First-principles data

RPBE on r²SCAN geometries gives Ge on Zr's site in amorphous Ru50Zr50 (mean over sites) (remark: not checked against measurements; a learned potential made the glass; only 1 site gave a value; sites were chosen for an easy hop of the host's atom) a dopant–vacancy pair binding energy, adjacent Zr vacancy, positive if attractive of 0.13 eV and a barrier to jump into a neighbouring Zr vacancy of 0.21 eV.
RPBE on r²SCAN geometries predicts that substitutional Bi on the Zr site in amorphous ZrB2 (averaged over sites) (remark: not checked against measurements; a learned potential made the glass; sites were chosen for an easy hop of the host's atom) has a dopant–vacancy pair binding energy, adjacent Zr vacancy, positive if attractive of 0.46 eV, a barrier to jump into a neighbouring Zr vacancy of 0.96 eV and a ΔQ relative to Zr self-diffusion (ΔE_m − E_b, vacancy mechanism, E_b > 0 for attraction) of -0.97 eV.
PBEsol on r²SCAN geometries predicts that Au on Zr's site in amorphous Zr41Si11N48 (mean over sites) (remark: not checked against measurements; a learned potential made the glass; some hops differ from the host atom's; only 2 sites gave a value; sites were chosen for an easy hop of the host's atom) has a dopant–vacancy pair binding energy, adjacent Zr vacancy, positive if attractive of -0.54 eV and a ΔQ relative to Zr self-diffusion (ΔE_m − E_b, vacancy mechanism, E_b > 0 for attraction) of -1.81 eV.